Computed values

amorphous SiO2 with 4.1 F atoms/nm², surface O atom (bonded to Si, and to Mo of the adsorbate; 0.1 Å above the adsorbate-free surface's top heavy atom) beside reacted MoOCl4 (split into Cl3MoO (on O) and Cl (on Si)), coverage 0.69 per nm² | HSE06 ΔSCF on r²SCAN+rVV10 geometries (remark: its lab check passed, but had no case like this; one small patch, and a learned potential made the glass; the surface is metastable, as it has a lower form; other products may be lower) | O 1s core-electron binding energy (CEBE) from the adsorbate-free substrate's vacuum level on a scale anchored to one measured line 538.05 eV | ΔE_B(O 1s) relative to the substrate line -0.75 eV